Computed values

a tunnelling model on HSE06+SOC run on sample 17 of the a-Ti0.50(Si,Ge)0.50/Si0.5Ge0.5 contact stack with Sb in place of Si in the amorphous layer (site 3, coordination shell of 3 Ti, 1 Ge and 2 Si) finished: log10(ρc [Ω·cm²]) = -8.75
a tunnelling model on HSE06+SOC run on Si/amorphous Ti0.50Si0.50 interface (sample 11) with S in place of Si at site 3 of layer 2 (neighboring atoms: 3 Ti and 3 Si) finished: log10(ρc [Ω·cm²]) = -9.07